PdSrSi2Ge [C2, monoclinic]
functional: PET-MAD-S 1.6 (machine-learned potential)
energy of mixing ΔE_mix (reference states: SrPdSi3 and SrPdGe3, both in space group I4mm): 12.04 meV per atom